First-principles data

crystal; system; method; remark; result
AlAs (F-43m) with 6.25% of the Al atoms replaced by Cd (1.4×10²¹ cm⁻³); periodic dopants in charge state q = 0, undoped lattice parameters from r2SCAN, w/o SOC; LAK on r2SCAN geometries; not checked against measurements; scattering potential of the dopant for valence band holes (product of cell volume and r.m.s. matrix element, wave vector change 0.78 Å⁻¹, 0.18 eV from the band edge) 120 eV Å³
cubic BN (F-43m) doped with Mg on 6.25% of the B sites (5.3×10²¹ cm⁻³); periodic dopants in charge state q = 0, undoped lattice parameters from r2SCAN, w/o SOC; HSE06 on r2SCAN geometries; not checked against measurements; scattering potential of the dopant for valence band holes (product of cell volume and r.m.s. matrix element, wave vector change 1.23 Å⁻¹, 0.47 eV from the band edge) 71 eV Å³
ZnTe (space group F-43m) doped with 2.8×10²⁰ cm⁻³ Na occupying 1.56% of the Zn sublattice; neutral dopants in a periodic supercell, lattice constants fixed at the undoped r2SCAN+rVV10 values, without SOC; r2SCAN meta-GGA; not checked against measurements; scattering potential of the dopant for valence band holes (product of cell volume and r.m.s. matrix element, wave vector change 0.45 Å⁻¹, 0.14 eV from the band edge) 25 eV Å³
GaSb (F-43m) with 6.25% of the Ga atoms replaced by Mg (1.1×10²¹ cm⁻³); neutral dopants in a periodic supercell, lattice constants fixed at the undoped r2SCAN+rVV10 values, without SOC; TASK on r2SCAN geometries; not checked against measurements; scattering potential of the dopant for valence band holes (product of cell volume and r.m.s. matrix element, wave vector change 0.73 Å⁻¹, 0.32 eV from the band edge) 65 eV Å³
GaAlAs2 (P-4m2) with C on 6.25% of the As sites (1.4×10²¹ cm⁻³); ordered alloy, periodic array of neutral dopants, at the undoped r2SCAN lattice, no spin-orbit coupling; r2SCAN meta-GGA; not checked against measurements; scattering potential of the dopant for valence band holes (product of cell volume and r.m.s. matrix element, wave vector change 0.78 Å⁻¹, 0.23 eV from the band edge) 55 eV Å³
P-4m2 Si3Ge with 7.5×10²⁰ Be atoms/cm³ occupying 2.08% of the Si positions; chemically ordered alloy, neutral supercell dopants, site coordinated by 2 Si + 2 Ge, host r2SCAN lattice constants, mm2 site symmetry, SOC neglected; HSE06 on r2SCAN geometries; "not checked against measurements; another form is close in energy, and other methods may prefer it"; scattering potential of the dopant for valence band holes (product of cell volume and r.m.s. matrix element, wave vector change 0.57 Å⁻¹, 0.32 eV from the band edge) 120 eV Å³
GaP (space group F-43m) doped with 7.7×10²⁰ cm⁻³ Mg occupying 3.12% of the Ga sublattice; periodic dopants in charge state q = 0, undoped lattice parameters from r2SCAN, w/o SOC; LAK on r2SCAN geometries; not checked against measurements; scattering potential of the dopant for valence band holes (product of cell volume and r.m.s. matrix element, wave vector change 0.58 Å⁻¹, 0.27 eV from the band edge) 47 eV Å³
Cd_In-substituted γ-InSe (R3m) at an Cd fraction of 3.12% on the In site, 5.3×10²⁰ cm⁻³; bulk layered material, dopants in the neutral charge state, periodically repeated, on the site beside 3 Se and 1 In below the midplane of its layer (along z), pristine-host r2SCAN+rVV10 cell, 3m point symmetry, without SOC; r2SCAN on r2SCAN+rVV10 geometries; "not checked against measurements; another form is close in energy, and other methods may prefer it"; scattering potential of the dopant for valence band holes (product of cell volume and r.m.s. matrix element, wave vector change 0.52 Å⁻¹, 0.36 eV from the band edge) 120 eV Å³
AlAs (space group F-43m) doped with 6.8×10²⁰ cm⁻³ Ge occupying 3.12% of the As sublattice; periodic dopants in charge state q = 0, undoped lattice parameters from r2SCAN, w/o SOC; LAK on r2SCAN geometries; not checked against measurements; scattering potential of the dopant for valence band holes (product of cell volume and r.m.s. matrix element, wave vector change 0.55 Å⁻¹, 0.17 eV from the band edge) 120 eV Å³
P-4m2 InAlP2 with 6.8×10²⁰ Mg atoms/cm³ occupying 6.25% of the In positions; periodically doped ordered alloy, neutral impurities, r2SCAN cell parameters from before doping, excluding SOC; LAK on r2SCAN geometries; not checked against measurements; scattering potential of the dopant for valence band holes (product of cell volume and r.m.s. matrix element, wave vector change 0.55 Å⁻¹, 0.19 eV from the band edge) 34 eV Å³